Calculated properties

Zr3PtPd2Zn3 (space group P31m) by hybrid DFT (HSE06) -> density of states within about 0.4 eV of the Fermi level 0.535 states/eV per atom
hexagonal intermetallic TiV2 (space group No. 194) by DFT (LDA) -> density of states within about 0.4 eV of the Fermi level 1.839 states/eV per atom
tetragonal La2Ir4RhGe3 (lanthanum iridium rhodium germanide) (space group No. 115), neutral antisite La on the Ir sublattice (site 3 of 3), 30-atom simulation cell by hybrid DFT (HSE06) -> density of states within about 0.4 eV of the Fermi level 0.420 states/eV per atom
MoSi3C4 (space group Pmm2), Ga substituting for Si (site 2 of 2), 8.33% Ga by DFT (r2SCAN) -> density of states within about 0.4 eV of the Fermi level 0.307 states/eV per atom
tetragonal KBa3Nb4O12 (potassium barium niobium oxide) (space group No. 123), Cl-for-O substitution (site 3 of 3), 1 out of 24 by WC -> density of states within about 0.4 eV of the Fermi level 0.247 states/eV per atom
Au5Ga2SnPb (space group Cm) by vdW-DF-cx -> density of states within about 0.4 eV of the Fermi level 0.349 states/eV per atom
tetragonal CaLaSe2 (calcium lanthanum selenide) (space group No. 141) by optB88-vdW -> density of states within about 0.4 eV of the Fermi level 0.344 states/eV per atom
rhombohedral Zr2Al2Si2C5 (space group No. 166), O-for-C substitution (4-fold site), 1 out of 15 by r2SCAN+D3(BJ) -> density of states within about 0.4 eV of the Fermi level 0.148 states/eV per atom